Computed values

RPBE predicts that the (001) surface of ZrMoN [P4/nmm] (remark: on (001), next to N and Zr) has an Ea(H2(g) dissociative adsorption, RPBE) of 0.827 eV, an ETS for H2 dissociation in RPBE of 0.83 eV and a dissociative chemisorption energy of H2 with fragments on neighbouring sites at the RPBE level of 0.79 eV.

r²SCAN gives AgAu4Sn [C2/m] a volumetric mass density of 15.28 g/cm^3, a decomposition energy ΔEd (compound minus competing phases) of 53 meV atom⁻¹, a cohesion energy of 3.33 eV atom⁻¹ and a N(EF) of 0.25 per eV per atom.

r2SCAN+rVV10 predicts that a neutral vacant tellurium site in MgBeTe2 [I-42d] has a change in net spin moment caused by a single vacancy of 0.00 μ_B.

HSE predicts that silicon monoselenide (SiSe) [I41/amd] has a volume per atom of 31.9 Å3/atom.

r²SCAN gives Pr24Mg7Hf [P4/mmm] (remark: 4f levels left out) a theoretical band gap Eg of 0.00 eV.

r²SCAN gives the (01-18) surface plane of LaY [R3m] a specific surface energy of 0.87 J m-2.

r²SCAN predicts that the (100) surface plane of antiperovskite Mn3ZnN has a specific surface energy of 1.34 J m-2.

r²SCAN gives the (111) surface plane of TiCoRuAl [F-43m] (without spin polarization) (remark: may be polar) a specific surface energy of 3.30 J m-2.